Computed values

Formula, Space group, Method, Result, expt.
Be2Si2As3P, C2, r2SCAN, highest phonon frequency 575 cm-1; highest longitudinal phonon frequency at gamma 575 cm-1; mean phonon frequency 323 cm-1; Debye temperature of the mean phonon frequency 619 K; widest phonon gap 100 cm-1; zero point energy 60.0 meV/atom, -
GaSe, "P-6m2, No. 187", r2SCAN+rVV10, highest phonon frequency 310 cm-1; mean phonon frequency 164 cm-1; Debye temperature of the mean phonon frequency 315 K; widest phonon gap 42 cm-1; zero point energy 30.5 meV/atom; isochoric specific heat at 298 K 0.315 J/(g K), "GaSe (hexagonal, P63/mmc): Debye temperature 190 K (0 K)"
low-cristobalite AlPO4, -, r2SCAN, highest phonon frequency 1259 cm-1; highest longitudinal phonon frequency at gamma 1259 cm-1; mean phonon frequency 550 cm-1; Debye temperature of the mean phonon frequency 1055 K; widest phonon gap 340 cm-1; zero point energy 102.3 meV/atom, "AlPO4 (α-quartz type, P3121): Debye temperature 492.5 K (298 K, from elastic constants, ultrasonic pulse)"
AlCo2O4, "Imma, No. 74", r2SCAN+U, highest phonon frequency 749 cm-1; mean phonon frequency 443 cm-1; Debye temperature of the mean phonon frequency 849 K; widest phonon gap 0 cm-1; zero point energy 82.3 meV/atom; isochoric specific heat at 298 K 0.572 J/(g K), -
Y2Ti2O5Se2, I4/mmm, r2SCAN, highest phonon frequency 1015 cm-1; highest longitudinal phonon frequency at gamma 1015 cm-1, -
double perovskite MoErSr2O6, -, r2SCAN+U, highest phonon frequency 790 cm-1; mean phonon frequency 297 cm-1; Debye temperature of the mean phonon frequency 569 K; widest phonon gap 87 cm-1; zero point energy 55.2 meV/atom; isochoric specific heat at 298 K 0.383 J/(g K), -
MnC12N4H8Se2Cl2, "P-1, No. 2", r2SCAN+rVV10, highest phonon frequency 3212 cm-1; mean phonon frequency 928 cm-1; Debye temperature of the mean phonon frequency 1781 K; widest phonon gap 1524 cm-1; zero point energy 172.7 meV/atom; isochoric specific heat at 298 K 0.673 J/(g K), -
Co3GdB2, "P6/mmm, No. 191", r2SCAN, highest phonon frequency 633 cm-1; mean phonon frequency 305 cm-1; Debye temperature of the mean phonon frequency 584 K; widest phonon gap 57 cm-1; zero point energy 56.6 meV/atom; isochoric specific heat at 298 K 0.344 J/(g K), -
half-Heusler IrTiAs, "F-43m, No. 216", r2SCAN, highest phonon frequency 315 cm-1; highest longitudinal phonon frequency at gamma 290 cm-1; mean phonon frequency 198 cm-1; Debye temperature of the mean phonon frequency 380 K; widest phonon gap 35 cm-1; zero point energy 36.9 meV/atom, -
SrCuSF, P4/nmm, r2SCAN, highest phonon frequency 400 cm-1; highest longitudinal phonon frequency at gamma 400 cm-1; mean phonon frequency 179 cm-1; Debye temperature of the mean phonon frequency 344 K; widest phonon gap 0 cm-1; zero point energy 33.3 meV/atom, -
K2SbB3O8, P21/c, r2SCAN, highest phonon frequency 1400 cm-1; highest longitudinal phonon frequency at gamma 1394 cm-1; mean phonon frequency 524 cm-1; Debye temperature of the mean phonon frequency 1006 K; widest phonon gap 147 cm-1; zero point energy 97.5 meV/atom, -
BiSrO3, "R3, No. 146", r2SCAN, highest phonon frequency 578 cm-1; highest longitudinal phonon frequency at gamma 578 cm-1; mean phonon frequency 261 cm-1; Debye temperature of the mean phonon frequency 501 K; widest phonon gap 30 cm-1; zero point energy 48.5 meV/atom, -